First-principles data

In experiments on InS (Pnnm), the formation enthalpy is -138.1 kJ/mol, or -0.7157 eV/atom (298.15 K). At the LDA level, orthorhombic indium monosulfide shows a ΔH_f of -0.69 eV atom⁻¹.